DFT results

DD-r²SCANH run on Li2TlSbBr6 (No. 148) finished: calculated smallest direct gap = 4.059 eV
PBEsol0 run on MgZrN2 (No. 166), (0001) biaxial strain, ε_∥ = -3%, ε_⊥ = 0 finished: calculated smallest direct gap = 3.536 eV
evGW0@r²SCAN run on AgHg2AlTe4 (No. 121) finished: calculated smallest direct gap = 0.901 eV
vdW-DF3-opt1 run on MgAg2Cu (No. 139), under biaxial strain of +2.4% in the (110) plane finished: volume = 16.1 Å³/atom